1. AuCuAg2 (space group No. 123): hybrid DFT (HSE06) (remark: doubtful: the cell and its end members may not have kept one structure) ΔE_mix vs. Pm-3m AuCu3 and Pm-3m AuAg3 44.51 meV per atom
2. AuCu2Ag (space group P4/mmm): RPA@r2SCAN (remark: doubtful: the cell and its end members may not have kept one structure) ΔE_mix vs. Pm-3m AuCu3 and Pm-3m AuAg3 46.95 meV per atom